First-principles data

Calculations on a nearest-neighbor Y_{Zr}–Y_{Zr} pair in ordered Hf₀.₅Zr₀.₅O₂ (No. 7) (polar orthorhombic phase, Hf and Zr in alternate (001) planes, charge -1, spin 1/2, about C1 symmetry, nucleus: Zr with 7 O at 1.98 to 2.27 Å, 3.09 Å from the atom with the most spin) with r2SCAN on HSE06 geometries (remark: this charge is never the stable one; the isotropic part lacks core polarization; in a test radical the isotropic part was over 25% off the all-electron value) yield an axial ⁹¹Zr hyperfine coupling b (A∥ = a + 2b) of -0.34 MHz. Calculations on Co_5 cluster on the clean m-ZrO₂(1̄11) surface (lowest-lying isomer found, unreacted with the support) with DFT-PBEsol (remark: the same calculation in r2SCAN+rVV10 missed its lab check; rests on an intact structure that is metastable against reacting with the surface) yield a binding energy per atom against isolated adatoms (positive if bound) of 1.80 eV and an energy to detach one atom as an isolated adatom of 2.44 eV. With rev-vdW-DF2, we obtain for Fe6 cluster adsorbed on clean AlN(101̄0) (lowest-lying isomer found, unreacted with the support) (remark: the same calculation in r2SCAN+rVV10 missed its lab check; a larger cell may hold a lower, longer shape; the flat form isn't level) a binding energy per atom against isolated adatoms (positive if bound) of 1.16 eV, an energy to detach one atom as an isolated adatom of 1.24 eV, an energy per atom relative to the bulk metal of 1.33 eV, a binding energy per atom against free atoms (positive if bound) of 3.70 eV, an energy to split into adsorbed clusters of 4 and 2 atoms of 1.51 eV and an energy to split into adsorbed clusters of 3 and 3 atoms of 1.96 eV. With r2SCAN on r2SCAN+rVV10 geometries, we obtain for the reaction Ga-O + NH3 → Ga-NH2 + H-O of one molecule with one Ga-O bond in glassy InGaZnO₄ (attack on Ga with 5 O ligands, at one bond of length 2 Å selected for a low TS, leaving O attached to 2 Ga and 2 In at 93°, 100° and 121° relative to the bond) (remark: barely checked against measurements; a learned potential made the glass; other bonds change too; probably about 0.2 eV too low, to judge by coupled cluster on molecules; the search is unsure in glasses with a metal; the attacked bond doesn't fully break) a transition-state energy (relative to the free gas and the empty glass) of 0.61 eV. Calculations on [Co(C₃H₄N₂)(OH)(H₂O)₄]2+ (solvent: water) (octahedral, singlet, ligand bound by 1 ring N, protonated at ring N; ligand, in any protonation state: imidazole) with B3LYP-D4/C-PCM with no outer waters yield a bond length from Co to the ligand's ring N of 1.898 Å, a bond length from Co to hydroxide of 1.836 Å, a shortest bond length from Co to water of 1.932 Å and a longest bond length from Co to water of 1.989 Å. With LDA on rescaled PBEsol geometries, we obtain for the ledge along [010] on the (100)-oriented surface of W (No. 229) (vicinal model: unreconstructed (701), single-height steps, terrace width = 11.1 Å) (remark: rough, as it depends on the slab's thickness; such dipoles came out smaller than the few measured ones) a step dipole moment per period (positive if it lowers the work function) of 0.026 D. With DD-PBE0 on HSE06 geometries, we obtain for a nearest-neighbor V_{Mg}–Sc_{Mg} pair in MgO (charge +1, spin 1, about C2v symmetry, nucleus: O with 6 Mg at 2.06 to 2.13 Å, 2.94 Å from the atom with the most spin, mean of 2 alike) (remark: HSE06, which gave the structure, may spread the hole too far) an isotropic ¹⁷O hyperfine coupling a of -1.03 MHz, an axial ¹⁷O hyperfine coupling b (A∥ = a + 2b) of -2.16 MHz, a quadrupole coupling eQVzz/h of ¹⁷O of -0.65 MHz and a net spin on the atom (in its Voronoi cell) of 0.022 electrons. With r2SCAN+rVV10, we obtain for the etch step (*NH)2(*O)SiF + HF(g) + NH3(g) → (*NH)2SiF2 + *OH + NH3(g) (HF breaking the Si-O back bond, with NH3 as the proton's relay) on amorphous Si2N2O with 1.7 NH2, 3.4 OH and 3.4 NH per nm² (at the Si that starts bonded to F at 1.59, O at 1.64, N at 1.69 and N at 1.71 Å, whose 1.64 Å bond breaks, 1.18 nm² cell) (remark: this method missed its lab check on barriers; a proton is already shared or passed in the adsorbed state; its edge-sharing tetrahedra may be unusually reactive; one patch of a glass that a learned potential made; one site of one small amorphous model; the surface is metastable, as it has a lower form) an activation barrier (from the adsorbed state) of 1.12 eV. With r2SCAN on HSE06 geometries, we obtain for a nearest-neighbor Fe_{Ga}–Ca_{Ga} pair in GaN (charge +1, spin 5/2, about Cs symmetry, nucleus: Ga with 4 N at 1.91 to 1.96 Å, 3.23 Å from the atom with the most spin, mean of 2 alike) (remark: the ground state is unsure) a quadrupole coupling eQVzz/h of ⁶⁹Ga of -15.1 MHz and a net spin on the atom (in its Voronoi cell) of 0.019 electrons. Calculations on the second intermediate in the aqueous cleavage of the Ge-O bond of GeF3-OSi(OH)3 (a cluster model of a silicate of Ge) by HF with H3O⁺ (3 further explicit waters, etchant at 1 mol/L, its parts already together, associative path; at this point: adduct) with ωB97M-V/SMD//B3LYP-D4 yield a Ge-O Wiberg bond order (bond to the leaving group) of 0.61, an intrinsic atomic orbital charge on the central Ge of 1.87 e and an intrinsic atomic orbital charge on the leaving O of -0.99 e. Calculations on polar orthorhombic (Pca21) HfO2 with Gd on 6.25% of the cation sites and compensating vacancies on 1.56% of the O sites ((001) film at +1% biaxial strain, one quasi-random Hf30Gd2O63 cell, lowest unconstrained path found for polarization reversal in 32 formula units) with r2SCAN+rVV10 (remark: not checked against measurements; the path passes a structure below both polar states) yield a switching barrier of 23.1 meV per formula unit. Calculations on the reaction Mo(N(CH3)2)4(g) → Mo(s) + 8/3 CH3NCH2(g) + 2/3 N2(g) + 8/3 CH4(g) with CCSD(T) with measured sublimation enthalpies yield a reaction enthalpy at 298 K of -1.22 eV.